First-principles data

We ran r²SCAN on triclinic BeB2O4 [P1] and found that its density is 3.16 g cm⁻³, its energy relative to competing phases is 32 meV per atom and its energy of cohesion is 6.61 eV per atom.
When Ba(O2)2 [I41/amd] is calculated with r²SCAN, the volume per atom is 40.1 Å³ per atom.